DFT results

AgCuAl2O4 (P-6m2) was studied in r²SCAN+rVV10, where its net magnetic moment equals 0.00 μB per atom.
Ga2Mn5Si (I4/mmm) was studied in DFT (r2SCAN), where its formation energy equals -0.21 eV per atom.
Ag8Ga7SbO16 (R-3m) was studied in hybrid DFT (HSE06), where its volume equals 12.6 Å³ per atom.
VCu7Lu24O48 (P1) was studied in r²SCAN+U, where its volume equals 12.2 Å³ per atom.
Within DFT (r2SCAN), the (101) surface of Pb2B2O5 (P1) is found to have a surface energy of 0.60 J/m².
W2BiKO8 (C2/c) was studied in DFT (r2SCAN), where its bulk modulus equals 90 GPa.
Within DFT (r2SCAN), chalcopyrite InAgS2 is found to have an electronic permittivity by r2SCAN of 6.60.
Ba3Fe3TaSi2O14 (P321) was studied in r²SCAN+U, where its shear modulus equals 40 GPa and its Young's modulus equals 105 GPa.
Neutral V_Gd in CuGd3O6 (P-1) was studied in DFT (r2SCAN), where its change of the net moment by a vacancy equals 6 μB.
Within r²SCAN+rVV10, the (100) CuNa2P surface (Cmcm) is found to have a surface energy of 0.54 J/m².
Within r²SCAN+U, GaCoNa2O4 (R-3m) is found to have a calculated band gap of 2.91 eV.
Ta16PdBa7O48 (C2) (spin polarisation off) was studied in B3LYP, where its density equals 6.78 g/cm³.
Within r²SCAN+U, VY3O6 (Cmc2_1) is found to have a density of 5.13 g/cm³ and an energy above competing phases of 70 meV/atom.
Within DFT (r2SCAN), NbTi (Cmmm) is found to have a formation energy of 0.05 eV per atom.
cubic double perovskite MoCaBa2O6 was studied in DFT (r2SCAN), where its bulk modulus equals 123 GPa.
Within DFT (r2SCAN), Nb4TiC4 (C2/m) is found to have a volume of 12.1 Å³ per atom.
Ag8In8OTe15 (C2) was studied in DFT (r2SCAN), where its density equals 5.92 g/cm³, its energy above competing phases equals 53 meV/atom and its cohesive energy equals 2.86 eV/atom.
Within r²SCAN+rVV10, against HSE06's band edges, Pb on Se's site in Ag2HgGeSe2S2 (C2) is found to have a defect's donor level, below the conduction-band bottom of 0.75 eV, a defect's deepest level, from the nearer band edge of 0.33 eV, a peak of the defect's emission of 0.34 eV and a defect's classical barrier to capture of 0.09 eV.
Within a search for surface states (r²SCAN), BeZnGe2N4 (I-4) (remark: may differ on a face or cut of like energy) is found to have a calculated reach of empty surface states into the gap of 0.44 eV, a calculated reach of filled surface states into the gap of 0.29 eV and a calculated part of the gap that surface states fill of 0.73 eV.
the (100) Cr4AlSe8 surface (F-43m) was studied in RPBE, where its adsorption energy of C by RPBE equals 4.29 eV.
Within r²SCAN+rVV10, InRbSb (P-3m1) is found to have a calculated band gap of 0.00 eV.
Within DFT (r2SCAN), B2 RuV (Pm-3m) is found to have a formation energy of -0.31 eV per atom.
Al2Sr3O6 (C2/c) was studied in DFT (r2SCAN), where its bulk modulus equals 65 GPa.
Within r²SCAN+rVV10, Bi16CrMg7Ca16 (P1) is found to have a bulk modulus of 34 GPa.